DFT results

We ran r2SCAN on TaNb2C3 (space group P-3m1) and found that its electronic density of states near the Fermi level (within about 0.2 eV) is 0.309 states/eV per atom, its G_VRH is 216.3 GPa, its E_Hill is 529.6 GPa, its C11 is 596.1 GPa, its C12 is 165.9 GPa and its C13 is 198.7 GPa.